DFT results

TaMnGe [P-62m], (10-10) surface, 16.7 Å film by hybrid DFT (HSE06) → average DOS within approximately ±0.2 eV of the Fermi level 0.278 states/eV per atom, spin polarization near the Fermi level 24.75 %, highest spin moment of any atom 3.844 μ_B
ordered Mg0.5Cd0.5Se [Pmc21, No. 26], indium replacing cadmium (In_Cd), on 1 of 8 sublattice sites by r2SCAN+rVV10 (remark: doubtful: it includes the strain energy of another functional's geometry) → ΔE_sub 1.20 eV
InSbTe4 [C2/m], (010) surface, 4.3 Å film by DFT (PBEsol) → surface energy γ 0.26 J/m^2
ordered Ta0.375Nb0.625P [Amm2, No. 38], titanium replacing niobium (Ti_Nb) (site 3 of 4), on 1 of 10 sublattice sites by DFT-LDA (remark: doubtful: it includes the strain energy of another functional's geometry) → ΔE_sub -0.14 eV